DFT results

Compound  System  Theory  Remark  Solute segregation energy, referenced to a substitutional site in bulk Ir (negative values favour segregation) [eV]
Nb segregant at the Σ11 (113)[1-10] STGB in fcc Ir  Ir-site substitution at the loosest site, GB area per solute 0.86 nm²  r2SCAN  this method missed its lab check  -0.09